DFT results

Calculations on the reaction Rh(cod)(Cp)* → Rh(cyclo[CH2CH2CHCHCH2CHCHCH])(Cp)* + H* on Rh(111) precovered with 7.6 CO per nm² (1.57 nm² cell, cod: 1,5-cyclooctadiene) with optB88-vdW//rev-vdW-DF2 (remark: the same calculation in rev-vdW-DF2 missed its lab check on clean surfaces' barriers; the barrier may be too high, as the path starts above the reactants' lowest state) yield a forward barrier E$_{a}$,fwd, referenced to the adsorbed reactant of 0.92 eV and a ΔE$_{TS}$ relative to the clean surface (gas-phase reference for both) of -0.82 eV.

Calculations on the point defect Ta$_{i}$ in Al$_{7}$BN$_{8}$ (space group Cm, no. 8) (ordered phase of the alloy) with r²SCAN (remark: the spin is unsure; a lower state may be missing) yield a no. of unpaired e⁻ (charge +5) of 0.0, a no. of unpaired e⁻ (charge 0) of 1, a no. of unpaired e⁻ (charge -1) of 0.0, a no. of unpaired e⁻ (charge -2) of 1, a local magnetic moment on the Ta atom in charge state 0, within its PAW sphere of 0.29 Bohr magnetons and a local magnetic moment on the Ta atom in charge state -2, within its PAW sphere of 0.23 Bohr magnetons.

Calculations on Ge migration by the vacancy mechanism in RuSi (space group Pm-3m) (on Ru's site, paired with a vacancy of Ru) with PBEsol on r²SCAN geometries (remark: not checked against measurements; an upper bound; activation energies built on it missed their lab check) yield an E$_{m}$ (3D) of 3.19 eV and a highest transition-state energy among the impurity hops, referenced to the ground-state impurity–vacancy complex of 0.74 eV.

Calculations on the band of the O-H stretch of weakly hydrogen-bonded OH bonded to Ga (one mode per cell) at the reacting site before the step O-H* + WF6 → O-WF5* + HF on amorphous InGaZnO$_{4}$ surface carrying 6.9 × 10¹⁴ OH/cm² (in-plane cell area of 1.2 nm²) with r²SCAN+rVV10 (remark: such values missed their lab check in r2SCAN+rVV10; one small patch, and a learned potential made the glass; rough for a hydrogen-bonded group) yield an anharmonic frequency (Morse estimate) of 3491 cm⁻¹.

With r²SCAN+rVV10, we obtain for a Sn atom (in C8H25N4Sn; bonded to 4 N, and to N of the surface) of reacted Sn(NMe2)4 (turned into C8H25N4Sn (with H from the slab, on Hf and N)) on aminated monoclinic HfO2(001), with 3.8 bridging NH2 and 3.8 bridging OH per nm² (coverage 0.95 per nm²) (remark: the surface is metastable, as it has a lower form; other products may be lower) a d$_{min}$(Sn–N) of 2.08 Å, a max. Sn-N bond distance of 2.28 Å, a length of the Sn-N bond to the substrate of 2.22 Å and a vertical offset Δz from the highest non-H atom of the pre-adsorption surface of 2.0 Å.

With LC-ωPBE-D3(BJ)/SMD//B3LYP-D4, we obtain for the aqueous cleavage of the Si-C bond of Si(OH)3-CH3 (a cluster model of a low-k organosilicate) by F⁻ (4 further explicit waters, etchant at 1 mol/L, associative path) (remark: this method missed its lab check) a Gibbs energy of activation at 25 °C taken as the largest increase from the reactants or any preceding minimum of 173.6 kJ/mol and a lg(k/s⁻¹) per bond from Eyring theory at 25 °C and c(etchant) = 1 mol/L of -17.6.

Calculations on a pair made of an interstitial hydrogen atom and vanadium incorporated on the silicon sublattice in 4H-SiC (h configuration on the Si sublattice, M(q = 0) = 2 μ_B, M(q = -1) = 1 μ_B, with the q = 0 state metastable) with DD-r²SCAN (remark: a lower electronic state was found; such values missed their lab check) yield an E$_{opt}$ (vertical), electron photoionization to the conduction band from charge -1 of 3.10 eV and a classical (Franck-Condon) emission energy for radiative hole capture at charge -1 of 0.41 eV.

With r²SCAN, we obtain for an O atom (bonded to 2 In and 1 Ga; 2.76 Å from the defect) at an O vacancy (charge 0; the missing O was bonded to 1 In and 2 Ga; nearest metals Ga at 1.7 Å, In at 1.8 Å, Ga at 2.4 Å, Ga at 3.4 Å and Ga at 3.4 Å) in amorphous indium gallium oxide with an atomic In:Ga ratio of 1:2 (remark: not checked against measurements; a learned potential made the glass; it may ionize in a larger cell; with the core hole its sign may differ) an initial-state contribution to the O 1s binding energy shift from the average over O atoms in the defect-free film of -0.71 eV and a ΔE$_{B}$(O 1s, initial state) with respect to the same site in the defect-free cell of -0.20 eV.

Calculations on Al substituting for Mo at the coincidence interface of tetragonal MoSi$_{2}$(110) with Ta-terminated WC-type TaN(0001) (area per solute 0.71 nm², supercell with 4:9 surface cells, rotation angle 0.1°, in-plane strains in TaN of 2.8% and 2.5%) with RPBE (remark: the same calculation in r2SCAN missed its lab check; an idealized interface, with no sites tried inside the TaN; the conductor would break within itself first) yield a Rice-Wang change in cleavage work per impurity atom (negative when embrittling), impurity left on the MoSi$_{2}$ side of the cleaved interface of -0.97 eV.

Calculations on wurtzite ZnO doped with Ga (12.5% of cation sites), charge-compensated by cation vacancies (6.25% of cation sites) (unstressed, disorder represented by a single Zn$_{39}$Ga$_{6}$O$_{48}$ quasirandom cell) with r²SCAN yield a unit-cell parameter a of 3.239 Å and a c of 5.178 Å.

Calculations on an O atom (bonded to 2 Ga and 1 Zn; 3.40 Å from the defect) at interstitial H (charge +1; as a hydroxyl; nearest metals Ga at 2.4 Å, Ga at 2.5 Å, Zn at 2.5 Å, Ga at 2.6 Å and Ga at 3.4 Å) in amorphous gallium zinc oxide with an atomic Ga:Zn ratio of 2:1 with r²SCAN (remark: not checked against measurements; a learned potential made the glass; includes a lasting rearrangement of the glass; without the cell's charged background, about 0.2 eV higher per unit of positive charge; with the core hole its sign may differ) yield an initial-state contribution to the O 1s binding energy shift from the average over O atoms in the defect-free film of -0.03 eV and a ΔE$_{B}$(O 1s, initial state) with respect to the same site in the defect-free cell of -0.37 eV.

With r²SCAN+rVV10, we obtain for the band of the bend of SiH bonded to Si (mixed with the bend of SiH bonded to three Si; one mode per cell) at the reacting site after the step SiH3* → SiH* + H2(g) (at two bonded surface atoms (Si-SiH3 and Si-H)) on otherwise H-covered Si(110) (1.3 nm² cell) (remark: not checked against measurements; the product may have lower forms) an IR band intensity per simulation cell (electric field along the surface normal) of 0.5 km/mol.

Calculations on V_O defect in the interface region of a-ZrO$_{2}$ on a-Al$_{2}$O$_{3}$ (5.4 Å into the amorphous ZrO2 from interface 1, total charge 0, reaction: the O vacancy + H2 → 2 H on its cations) with HSE (remark: one path at one site in one model; the H2 is bound to the site; a doubtful saddle; no saddle lies above both ends; more than one step, with one saddle converged; not checked against measurements) yield a reverse reaction barrier of 1.63 eV.

With harmonic transition-state theory on rev-vdW-DF2, we obtain for the reaction H$_{2}$* → 2 H* on Al/Ir-terminated IrAl(110) precovered with 8.8 Cl per nm² (in-plane cell area 1.02 nm²) (remark: this method missed its lab check on clean surfaces' barriers; the barrier may be too low, as DFT didn't follow the whole path) a log10 k$_{fwd}$ (s⁻¹) at 200 °C of -7.0, a log10 k$_{fwd}$ (s⁻¹) at 300 °C of -4.2, a log10 k$_{fwd}$ (s⁻¹) at 400 °C of -2.2 and a log10 of the unblocked reaction probability per gas-surface encounter at 300 °C (no blocking by the layer) of -15.7.

With ωB97X-D3(BJ), we obtain for gaseous IrH(SiHCl2)(hfac)(CO) (hfac: hexafluoroacetylacetonate) a μ of 1.69 D.

With HISS, we obtain for W on Si's site near the interface of SiO2 on Si(001) (model 3) (1.4 Å into the amorphous SiO2 from interface 2, at a site bonded to 4 O, Fermi level at the VBM of Si, against bcc W and Si) (remark: one site in one model; includes a wider rearrangement of the stack; a hybrid's energy for a metal is a doubtful reference; not checked against measurements) a formation energy, charge state -1 of 7.44 eV.

With r²SCAN on r²SCAN+rVV10 geometries, we obtain for a Ga atom (bonded to 3 C, and to N of the surface) of intact adsorbed GaMe3 on clean (10$\bar{1}$0) surface of GaN (θ = 1.01 nm⁻²) (remark: at best metastable, as a reacted form is lower) a ground-state q$_{Bader}$(Ga) of 1.32 e, a q$_{Bader}$(Ga) with the core hole (hole charge included) of 1.58 e and a ΔN$_{Bader}$ of the adsorbate (core-hole state minus ground state, overestimates charge transfer) of 0.24.

Calculations on monolayer PbSnS$_{2}$ in the SnS structure, Sn and S on top, Pb and S at the bottom (relaxed from a polar initial structure) with r²SCAN (remark: not checked against measurements) yield an armchair lattice constant of 4.313 Å, a lattice constant along the zigzag direction of 4.104 Å, a distance between the top and bottom atomic planes of 2.91 Å, a ferroelectric displacement of the metal atoms in the armchair direction of 0.319 Å, a 2D electric polarization in the plane of the sheet of 249 pC/m and an electric potential of the vacuum above relative to the vacuum below of -0.856 V.

With HSE06 on r²SCAN+rVV10 geometries, we obtain for a freestanding (101)-oriented ZrO$_{2}$ thin film 5 cation layers thick, cut from the ferroelectric orthorhombic Pca2_1 phase (polar c axis, bare surfaces) (remark: not checked against measurements; it may have no barrier to the lower form; only metastable) a ΔE$_{vac}$ (P+ surface minus P− surface) of -1.51 eV.

With r²SCAN on r²SCAN+rVV10 geometries, we obtain for a C atom (in C2H5Zn; bonded to 3 H and C) of the adsorbed product of the step Si-H* + ZnEt2 → Si-ZnEt* + C2H6 on (2×1)-reconstructed Si$_{0.5}$Ge$_{0.5}$(100) with each dimer atom capped by a single H (θ = 0.82 nm⁻²) (remark: one random arrangement of the alloy; the product may have lower forms) a ground-state q$_{Bader}$(C) of 0.04 e, a q$_{Bader}$(C) with the core hole (hole charge included) of -1.07 e and a ΔN$_{Bader}$ of the adsorbate (core-hole state minus ground state, overestimates charge transfer) of 0.24.

Calculations on the reaction W((CH3)3CN)2(N(CH3)2)2* → W(CH3C(CH2)(CH3)N)((CH3)3CN)(N(CH3)2)2* + H* on Si-terminated tetragonal WSi2(112) with r²SCAN+rVV10//rev-vdW-DF2 (remark: this method puts whole depositions too far uphill) yield a ΔE of reaction with adsorbates at infinite separation of -0.66 eV.

With rev-vdW-DF2, we obtain for CH$_{2}$CHC on the Al-terminated (10$\bar{1}$1) surface of Ni$_{2}$Al$_{3}$ a d$_{min}$(C–Al), adsorbate C to surface Al of 1.95 Å, a max. C-C bond length (adsorbate) of 1.46 Å and a carbon–hydrogen bond length in the adsorbate of 1.10 Å.

Calculations on Hf on Si's site next to interstitial O in β-Si3N4 (space group P63/m) (charge -1, spin 1/2, about C1 symmetry, nucleus: Si with 4 N at 1.76 to 1.85 Å and 1 O at 1.79 Å, 1.79 Å from the atom with the most spin) with DD-PBE0 on HSE06 geometries (remark: this charge is never the stable one) yield a Voronoi atomic spin population ρ of -0.010 electrons.

With RPBE on r²SCAN+rVV10 geometries, we obtain for 1T-PtSe$_{2}$ monolayer, free-standing, with adjacent upper-face and lower-face Se vacancies at minimum separation and one Zr atom (remark: not checked against measurements; may not be converged; assumes that the spin changes freely; leaving the opening costs more; at its deepest site the atom has taken the place of one Pt, which it pushed off; a lower state that displaces an atom of the sheet isn't counted) a penetration barrier through the sheet from the most stable site of 1.39 eV.

With rev-vdW-DF2, we obtain for In substituting for one Sc atom at a depth of 2.6 Å in Sc-terminated ScSi(010) (c < a < b setting) (remark: this method missed its lab check on pure metals; run without spin, though it may be magnetic) a reaction energy of In-for-Sc substitution by InH$_{3}$ gas, with 3/2 H$_{2}$(g) and solid Sc as by-products of 0.73 eV and a segregation energy E$_{seg}$ with respect to the same type of site at a depth of 4.8 Å (negative if this site is favoured) of 0.01 eV.

With r²SCAN+rVV10, we obtain for ferroelectric orthorhombic (Pca2_1) Hf$_{0.5}$Zr$_{0.5}$O$_{2}$(111) sandwiched between short-circuited Pt(111) electrodes (6 cation planes thick, ordered alloy, fcc Pt strained to fit the film, abrupt single-domain model, polarization counted from cubic fluorite, with Y in place of all the outermost cations and 1/2 O removed for each outermost cation at its top interface, polarized toward the top interface, planes counted from the interface that the polarization points away from) (remark: not checked against measurements; an electrode reconstructed) an out-of-plane polar offset Δz(cation–anion) at cation plane 1 of 0.14 Å, an out-of-plane polar offset Δz(cation–anion) at cation plane 2 of 0.18 Å, an out-of-plane polar offset Δz(cation–anion) at cation plane 3 of 0.18 Å, an out-of-plane polar offset Δz(cation–anion) at cation plane 4 of 0.17 Å and an out-of-plane polar offset Δz(cation–anion) at cation plane 5 of 0.19 Å.

With rev-vdW-DF2, we obtain for CH3CNHCH adsorbed on Co/Si-terminated CoSi2(110) a net QTAIM charge on the adsorbate of -1.28 e, an adsorption-induced work function shift Δφ for a surface area of 1.21 nm² per adsorbate of -0.98 eV and a highest harmonic vibrational frequency of the adsorbate of 3335 cm⁻¹.

Calculations on N on O's site near the interface of amorphous HfO2 on amorphous InGa3Zn2O8 (0.1 Å into the amorphous InGa3Zn2O8 from interface 1, at a site bonded to 2 Hf + 1 In) with HSE (remark: one site in one model) yield a M$_{tot}$ (spin) for charge state -1 of 0.00 Bohr magnetons, a shortest interatomic distance from the N atom to a bonded neighbour, Zn, charge state -1 of 1.917 Å and an intrinsic atomic orbital (IAO) partial charge of N in charge state -1 of -1.14 e.

Calculations on an O atom (bonded to 3 In and 1 Zn; to 3 In without the defect; 2.98 Å from the defect) at an O vacancy holding one H (charge -1; as H on metal; the missing O was bonded to 2 In and 2 Zn; nearest metals In at 1.6 Å, In at 2.0 Å, Zn at 2.1 Å, Zn at 3.2 Å and Zn at 3.5 Å) in amorphous In-Ga-Zn oxide (In:Ga:Zn = 5:1:3) with r²SCAN (remark: such values missed their lab check; a learned potential made the glass; metals trap two of the electrons, and in HSE06 such forms are almost never as stable as charge +1) yield a ¹⁷O quadrupolar coupling constant C_Q of 3.31 MHz and an electric field gradient asymmetry parameter of 0.42.

With B3LYP-D4/C-PCM, we obtain for TS3 (aqueous Si–Ge cleavage by OH⁻, SiH$_{2}$(GeH$_{3}$)-GeH$_{3}$ cluster model of SiGe) (1 further explicit water, etchant at 1 mol/L, associative path; at this point: H transfer) a length of the Si–Ge bond to the leaving group of 4.103 Å and a magnitude of the unstable-mode frequency of 1378 cm⁻¹.

Calculations on an O atom (neighbours Ga at 1.85 Å (which has 5 O), Ga at 2.02 Å (5 O), In at 2.09 Å (6 O)) in amorphous In-Ga-Zn oxide (In:Ga:Zn = 2:3:1) (defect-free, quenched sample 2, 1 eV broadening, energy scale calibrated to ZnO's measured peak) with LAK with a full core hole on r²SCAN geometries (remark: not checked against measurements; a learned potential made the glass) yield a cross section at the 1st of 4 maxima in the O K-edge NEXAFS spectrum of 0.96 Mb, an O K-edge XANES peak height (absolute cross section, 2nd of 4 peaks) of 0.72 Mb, a peak absorption cross section σ$_{peak}$ at the oxygen K edge (3rd peak out of 4) of 0.86 Mb and a cross section at the 4th of 4 maxima in the O K-edge XANES of 0.46 Mb.

With LAK on r²SCAN geometries, we obtain for a Zn atom (neighbours O at 1.92, 1.98 and 2.01 Å; H at 1.75 Å; nearest metal Zn at 2.68 Å; 1.75 Å from the defect) at an O vacancy holding one H (charge -1; as H on metal; the missing O was bonded to 1 In and 3 Zn; nearest metals Zn at 2.0 Å, Zn at 2.2 Å, In at 2.2 Å, Zn at 2.4 Å and Zn at 3.2 Å) in non-crystalline In–Ga–Zn oxide with [In]:[Ga]:[Zn] = 2:1:3 (remark: such values missed their lab check; a learned potential made the glass; it may ionize in a larger cell; metals trap two of the electrons, and in HSE06 such forms are almost never as stable as charge +1) a ⁶⁷Zn NMR quadrupolar coupling parameter C_Q of -9.9 MHz and an electric field gradient asymmetry parameter of 0.76.